DFT results

r²SCAN on HSE06 geometries gives La_{Hf} in o-HfO2 (Pca2_1) (charge +1, spin 1, about C1 symmetry, nucleus: Hf with 7 O at 2.02 to 2.30 Å, 5.13 Å from the atom with the most spin, mean of 2 alike) (remark: a lower, rearranged state exists; the defect's images may have set the spin's place; the electron may be partly the host's own; the isotropic part lacks core polarization) an isotropic hyperfine coupling constant of ¹⁷⁷Hf of -10.6 MHz and a ¹⁷⁷Hf dipolar HFC A_dip (A∥ = A_iso + 2A_dip) of -0.46 MHz.